DFT results

We ran optB88-vdW on Ba₂CuNiO₄ (C2/m) (-3% biaxial strain in the (001) plane) and found that its largest single-site spin moment (m_max) is 0.445 μ_B.
When InSnCrF₆ (P3) is calculated with LDA+U+SOC, the largest single-site spin moment (m_max) is 2.951 μ_B and the magnitude of the largest atomic orbital magnetic moment is 0.048 μ_B.
When Sr₂LaRuO₆ (P1̄) is calculated with B3PW91 (remark: not the ground state), the largest single-site spin moment (m_max) is 2.176 μ_B.
When BeMn₃Te₄ (P3m1) (on the lattice of BeCd3Te4) is calculated with r2SCAN meta-GGA, the largest single-site spin moment (m_max) is 4.661 μ_B.